Calculated properties

formula & symmetry & system & method & remark & energy of formation [eV] \\
\hline
zirconium mononitride (ZrN) & P6_3/mmc & neutral N-site vacancy (V_N), 36-atom cell, N-rich & PBE & doubtful: it includes the strain energy of another functional's geometry & 3.33 \\
CdZnO2 & P3m1 & neutral native Cd interstitial (Cd_i), 36-atom cell, from the pure elements & PBE & doubtful: it includes the strain energy of another functional's geometry & 2.64 \\
Na2LiN3O6 & Cm & neutral O-site vacancy (V_O) (site 1 of 2), 24-atom cell, from the pure elements & MACE-MPA-0 (machine-learned potential) & - & 2.85 \\
Rb2Mg2SbBi & P4mm & neutral Bi-site vacancy (V_Bi), 24-atom cell, from the pure elements & PBE & doubtful & 2.60 \\
NbMoC2 & Pmm2 & neutral C vacancy (next to 4 Mo and 2 Nb), 32-atom cell, from the pure elements & r²SCAN & - & 1.10 \\
Zn2SSe & P-4m2 & neutral Zn-on-S antisite, 32-atom cell, from the pure elements & PBEsol & - & 4.75 \\
rock-salt cesium chloride & Fm-3m & neutral H at an interstitial site (H_i), 32-atom cell, Cs-rich & PBEsol & - & 2.23 \\
α-BiB3O6 & C2 & neutral O vacancy (site 1 of 3), 30-atom cell, from the pure elements & LDA & doubtful: it includes the strain energy of another functional's geometry & 6.61 \\
HgBa2CuO4 & P4/mmm & neutral Hg interstitial, 32-atom cell, from the pure elements & SevenNet-l3i5 (machine-learned potential) & - & 1.72 \\
Li2AgIn & F-43m & neutral Ag-site vacancy (V_Ag), 32-atom cell, from the pure elements & PET-MAD-S 1.6 (machine-learned potential) & - & 0.95 \\
Hf2TiSnO8 & Immm & neutral Ti on the Hf site (Ti_Hf), 24-atom cell, from the pure elements & SevenNet-l3i5 (machine-learned potential) & - & 1.74 \\
MgZn5O6 & R3 & neutral Zn-site vacancy (V_Zn) (site 3 of 3), 24-atom cell, from the pure elements & SevenNet-l3i5 (machine-learned potential) & - & 5.32 \\